DFT results

Compound  Symmetry  Case  Theory  Remark  Result  measured
dissociation step *Co(CH2CHCH2)(CO) → *Co(CO) + *CH2CHCH2 on the (0001) facet of Co  -  -  harmonic transition-state theory on RPBE//rev-vdW-DF2  DFT didn't follow the whole path  200 °C forward rate constant, log10(k/s⁻¹) 4.5; 300 °C forward rate constant, log10(k/s⁻¹) 5.8; 400 °C forward rate constant, log10(k/s⁻¹) 6.8; lg(k_rev/s⁻¹) at 300 °C, site-normalised, unit coverages 8.0  -
gas-phase EI fragmentation In(O2CH)2 + e⁻ → [O2CH]⁺ (rearrangement ion) + In(O2CH) + 2e⁻  -  -  r2SCAN-D4//ωB97X-D3(BJ)  not checked against measurements  thermochemical threshold Eth(0 K) 9.95 eV  -
interstitial H near the interface of amorphous Al2O3 on amorphous InGa3Zn2O8  -  0.6 Å into the amorphous InGa3Zn2O8 from interface 1, bonded to 1 O at charge +1, bonded to 1 Zn at charge -1  HSE06  one site in one model; this method missed its lab check  Fermi contact coupling of 1H at the atom carrying the most spin, charge state 0 1176.6 MHz  -
sapphire (aluminum oxide)  -  interstitial N atom (N_i), charge 0, spin 1/2, about C1 symmetry, nucleus: Al with 5 O at 1.80 to 2.00 Å and 1 N at 2.04 Å, 2.04 Å from the atom with the most spin  HSE06  the isotropic part lacks core polarization  isotropic hyperfine parameter a for ²⁷Al 46.9 MHz; axial part b of the aluminum-27 hyperfine interaction (A∥ = A_iso + 2b) 7.10 MHz  -
low-density amorphous InGaZnO4 (5.53 g/cm³)  -  O atom (bonded to 4 In at 2.15 to 2.28 Å), quenched sample no. 8, free of defects  r2SCAN  such values missed their lab check; a learned potential made the glass  ¹⁷O quadrupole coupling C_Q (eQV_zz/h) 3.26 MHz; EFG tensor asymmetry 0.71  -
m-zirconium dioxide  -  Ru incorporated on the Zr sublattice (Ru_Zr), spin-polarized, total moment 3 μB at charge state +1 and 2 μB at charge state 0  r2SCAN  the host also self-traps holes; such values missed their lab check  photoluminescence linewidth at 0 K for recombination of a valence-band hole with the defect in charge state 0 0.47 eV  -
crystalline SiO2 in the α-cristobalite form, (101) face, with 4.9 F atoms/nm²  -  ligand transfer F* + NbCl5 → Cl* + NbFCl4, which hands Cl to a top Si atom (originally bonded to 3 O and 1 F), cell area 1.63 nm²  RPBE//r2SCAN+rVV10  r2SCAN+rVV10 missed its lab check on barriers; a higher saddle may lie on the way  ΔE‡ relative to the adsorbed state 1.36 eV; transition state energy with respect to the separated reactants 1.73 eV; reverse barrier from the adsorbed products 1.10 eV; overall barrier including desorption (largest rise from any state to a later one) 1.73 eV  -
gas-phase reaction W(NEtMe)6 + NH3 → W(NH2)(NEtMe)5 + HNEtMe  -  -  transition-state theory on ωB97M(2)//PBE0-D3(BJ)  not checked against measurements; the barrier from the reactants' complex may be much higher  common logarithm of the pseudo-unimolecular rate constant in s⁻¹ at 200 °C with the co-reactant at 100 Pa -28.4; common logarithm of the pseudo-unimolecular rate constant in s⁻¹ at 300 °C with the co-reactant at 100 Pa -23.3; common logarithm of the pseudo-unimolecular rate constant in s⁻¹ at 400 °C with the co-reactant at 100 Pa -19.6  -
P21/c HfO2 co-doped with 12.5% La on the cation sublattice and 6.25% F on the anion sublattice  -  relaxed lattice parameters and positions (zero stress), one Hf28La4O60F4 SQS, no configurational averaging  HSE06 on r2SCAN+rVV10 geometries  not checked against measurements  E_HOMO − E_HOMO(polar Pca2_1 phase), anion-aligned -0.04 eV; ΔE_CBM vs polar Pca21 phase (anion alignment) -0.02 eV  -
hexagonal niobium disilicide  -  -  RPBE  -  a 4.8346 Å; unit cell dimension c 6.6427 Å  a = 4.785, c = 6.576 Å (CrSi2 type (C40), X-ray diffraction)
tungsten disulphide  -  S knock-on, 2H polytype, bonded to 3 W, 150-atom cell at 0 K, at r2SCAN+rVV10's lattice, kicked about 3° off the line of one of its bonds, towards that neighbour, 3° from pointing at a bonded neighbour, 47° from the c axis, on a line that passes 0.1 Å from the W atom 2.4 Å ahead, one trajectory after a recoil of 17.2 eV  r2SCAN molecular dynamics  -  PKA displacement at t = 445.18 fs 5.30 Å; PKA displacement at t = 662.82 fs 5.64 Å; PKA displacement at t = 991.93 fs 5.05 Å  -
HfNi2Si2  I4/mmm  -  r2SCAN with spin–orbit coupling  not checked against measurements  total EPC strength λ 0.304; λtr (∥ a) 0.328; transport electron-phonon coupling constant λtr along c 0.343; logarithmic mean phonon energy, ω_log 19.0 meV  -
neutral O atom interacting with a neutral I atom in vacuum  -  pair energy minus the sum of the isolated-atom energies, lowest state found  scalar-relativistic LDA  not checked against measurements  E_int at R = 0.2 Å 7789.4 eV; E_int at R = 0.25 Å 4798.5 eV; E_int at R = 0.3 Å 3158.8 eV; E_int at R = 0.35 Å 2198.8 eV; E_int at R = 0.4 Å 1582.4 eV; E_int at R = 0.45 Å 1152.8 eV  -
an O vacancy near the interface of SiO2 on the polar faces of GaN  -  5.9 Å into the amorphous SiO2 from interface 2, the N face, (000-1), of GaN against SiO2, at a site bonded to 2 Si, Fermi level at the VBM of GaN, against O2 molecules  HSE06  one site in one model; includes a wider rearrangement of the stack; not converged with the cell's size; not checked against measurements  ΔHf (q = +2) 1.24 eV; ΔHf (q = +1) 3.89 eV  -
gas-phase reaction Mo(NtBu)2Et2 → Mo(NtBu)2HEt + C2H4  -  -  ωB97M(2)//PBE0-D3(BJ)  not checked against measurements  molar enthalpy of reaction, Δ_rH_m, at 298 K 107.0 kJ/mol  -
second transition state in the aqueous oxidation of the Si-Si bond of SiF2-Si on an edge of a ten-atom cage cut from silicon and capped with H, as on a (100) face (a cluster model of silicon) by H2O2  -  3 further explicit waters, etchant at 1 mol/L, multistep oxidation; at this point: Si-O forms, Si-Si breaks, O-O breaks and H transfer  ωB97M-V/SMD//B3LYP-D4  -  Si-Si Wiberg bond order (bond to the leaving group) 0.67; charge of the central Si in Knizia's intrinsic atomic orbital scheme 1.32 e; leaving Si atom charge (IAO) -0.05 e  -
Ca and Sn co-doped wurtzite GaN (16.7% and 16.7% of cation sites, respectively)  -  relaxed lattice parameters and positions (zero stress), one Ga32Ca8Sn8N48 SQS, no configurational averaging  r2SCAN  not checked against measurements  κ⊥ (static, perpendicular to c, fixed strain) 11.15; static dielectric tensor component ε33 at fixed strain 12.76  -
the transition state of the gas-phase silylation Rh(CH2CHCHCH2)Cp + SiH4 → Rh(CH2CHCHCH2)(SiH3) + CpH  -  singlet path  ωB97X-D3(BJ)  -  distance between the H and C atoms of the bond being made 1.58 Å; H–C Mayer bond order (forming bond) 0.35  -
MoH* on Mo(321)  -  -  optB88-vdW//rev-vdW-DF2  the same calculation in rev-vdW-DF2 missed its lab check  formation energy relative to Mo(s) and H2(g) -0.16 eV  -
gas-phase reaction Pt(MeCp)(CH3)3 → Pt(CH3)3 + MeCp  -  -  RPBE//PBE0-D3(BJ)  not checked against measurements  298 K enthalpy of reaction 200.3 kJ/mol  -
Nb4N3  I4/mmm  interstitial W atom (W_i)  optB86b-vdW on r2SCAN geometries  not checked against measurements  E_sol(W) vs. bulk W 7.70 eV  -
Si0.5Ge0.5(100)-(2×1) with one H per dimer atom  -  etch step (*Ge)(*GeH)(*Si)SiF + HF(g) → (*Ge)(*Si)SiF2 + *GeH2 (HF breaking the Si-Ge dimer bond), Si site, starting bonds (Å): F 1.61, Si 2.36, Ge 2.39, Ge 2.45, cell 1.22 nm²  HSE06-D3(BJ)//r2SCAN+rVV10  r2SCAN+rVV10 missed its lab check on barriers; one random arrangement of the alloy  ΔE‡ relative to the adsorbed state 1.47 eV; transition state energy with respect to the separated reactants 1.14 eV; reverse reaction barrier 2.48 eV  -
diffusion of the O vacancy along the (-101) twin boundary in monoclinic HfO2  -  charge state q = +2  PBEsol  not checked against measurements; no finite-size charge correction  Em along [010] 1.68 eV; Em along [-10-1] 1.28 eV; migration barrier along the easiest direction, referenced to bulk 0.51 eV  -
gas-phase dissociation Sn(tBu)(NMe2)2 → Sn(NMe2)2 + tBu  -  -  ωB97M-V//ωB97X-D3(BJ)  not checked against measurements  bond cleavage energy at 0 K 0.58 eV  -